DFT results

Task: estimate the PET-OMAD-S (machine-learned potential) result for monoclinic HfTa₄C₃N [Cm, #8].
Answer: formation energy -0.87 eV/atom

Q: What does HSE give for rhombohedral SrNiCuSi [R3m, #160] (remark: doubtful: it includes the strain energy of another functional's geometry)?
A: The formation energy is -0.38 eV/atom.

Q: What does PET-OMAD-S (machine-learned potential) give for triclinic TiNb₃Mo₂Al₄ [P1, #1]?
A: The formation energy is -0.21 eV/atom.

Q: What does PET-OMat-S (machine-learned potential) give for SrHN [Pnma] (remark: doubtful: it relaxed to a cell whose proportions differ from the given one's by over 8%)?
A: The formation energy is -0.73 eV/atom.

Q: What does SevenNet-l3i5 (machine-learned potential) give for tetragonal PtCu₂Al [I4̄m2, #119]?
A: The formation energy is -0.50 eV/atom.

Q: What does r2SCAN+rVV10 give for Mg2AgGaSe2S2 [Fmm2]?
A: The formation energy is -1.07 eV/atom.

Q: What does HSE give for orthorhombic La₂Ni₂Au [Cmmm, #65]?
A: The formation energy is -0.52 eV/atom.

Q: What does SevenNet-l3i5 (machine-learned potential) give for orthorhombic Ca₂Cu₃O₅ [Cmmm, #65]?
A: The formation energy is -1.52 eV/atom.

Task: estimate the PET-OMat-S (machine-learned potential) result for monoclinic BaAg₂SiS₂Te₂ [C2, #5].
Answer: formation energy -0.70 eV/atom

Q: What does WC give for tetragonal Ba₂MgS₂I₂ [I4/mmm, #139] (remark: doubtful: it includes the strain energy of another functional's geometry)?
A: The formation energy is -2.09 eV/atom.

Task: estimate the vdW-DF-C09 result for monoclinic Ir₃Cu₄Al₃ [P2/m, #10] (remark: doubtful: it includes the strain energy of another functional's geometry).
Answer: formation energy -0.20 eV/atom

Q: What does HSE give for rhombohedral AuCuSn₂ [R3̄, #148] (remark: doubtful: it includes the strain energy of another functional's geometry)?
A: The formation energy is -0.07 eV/atom.

Task: estimate the LAK result for monoclinic HfTi₂Si₃ [C2, #5] (remark: doubtful: it includes the strain energy of another functional's geometry).
Answer: formation energy -0.71 eV/atom

Q: What does SevenNet-l3i5 (machine-learned potential) give for monoclinic AcLaTl₂TeSe₃ [Pm, #6]?
A: The formation energy is -1.38 eV/atom.

Task: estimate the r2SCAN+rVV10 result for monoclinic Ni₃Co₂Pt [Pm, #6] (remark: doubtful: it includes the strain energy of another functional's geometry).
Answer: formation energy -0.02 eV/atom

Q: What does MACE-MPA-0 (machine-learned potential) give for orthorhombic Ag₃PtCu₂Al₁₀ [Amm2, #38]?
A: The formation energy is -0.13 eV/atom.

Q: What does HSE give for cubic RuIr₃ [Pm3̄m, #221] (remark: doubtful: it includes the strain energy of another functional's geometry)?
A: The formation energy is -0.02 eV/atom.

Q: What does GGA-PBEsol give for tetragonal Y₂Pd₂Al [P4/mbm, #127]?
A: The formation energy is -0.82 eV/atom.

Q: What does r2SCAN+rVV10 give for tetragonal Pd₄NiIn₅ [P4/mmm, #123]?
A: The formation energy is -0.49 eV/atom.

Task: estimate the SCAN+rVV10 result for orthorhombic Pb₂CdTe₃ [Immm, #71] (remark: doubtful: it includes the strain energy of another functional's geometry).
Answer: formation energy -0.34 eV/atom

Task: estimate the SCAN+rVV10 result for monoclinic ZrTiPt₁₀ [C2/m, #12] (remark: doubtful: it includes the strain energy of another functional's geometry).
Answer: formation energy -0.76 eV/atom

Task: estimate the rev-vdW-DF2 result for monoclinic Ge₂SbPTe₆ [Pm, #6].
Answer: formation energy 0.00 eV/atom

Task: estimate the r²SCAN result for tetragonal NbRhAl₂ [P4/mmm, #123].
Answer: formation energy -0.77 eV/atom

Task: estimate the r2SCAN+rVV10 result for Mg4RhNi [I422].
Answer: formation energy -0.23 eV/atom

Q: What does r²SCAN give for trigonal Nb₈Co₁₂GaSiGe₂ [P3m1, #156]?
A: The formation energy is -0.25 eV/atom.

Task: estimate the GGA-PBEsol result for rhombohedral Ag₂Cu₃ [R3̄m, #166].
Answer: formation energy 0.11 eV/atom

Q: What does TPSS give for NiAsO4 [I41md] (remark: doubtful: it includes the strain energy of another functional's geometry)?
A: The formation energy is -0.98 eV/atom.

Q: What does SevenNet-l3i5 (machine-learned potential) give for Sr2Ta2O7 [C2/m]?
A: The formation energy is -3.00 eV/atom.

Q: What does r²SCAN give for IrPt8 [I4/mmm]?
A: The formation energy is 0.04 eV/atom.

Q: What does optPBE-vdW give for orthorhombic Sc₂HfPd₃Ge₃ [Amm2, #38] (remark: doubtful: it includes the strain energy of another functional's geometry)?
A: The formation energy is -0.85 eV/atom.

Task: estimate the MACE-MPA-0 (machine-learned potential) result for trigonal BaMgInGa₃ [P3m1, #156].
Answer: formation energy -0.32 eV/atom

Q: What does r²SCAN give for tetragonal ScTiCu₄Al₂ [I4₁/amd, #141]?
A: The formation energy is -0.41 eV/atom.